{"formula": "CuAgZnSiTe4", "sg": "I-4", "xc": "r2SCAN+D4+SOC", "alloy formation enthalpy from the I-42m parent compounds Cu2ZnSiTe4 and Ag2ZnSiTe4 [meV per atom]": 4.610}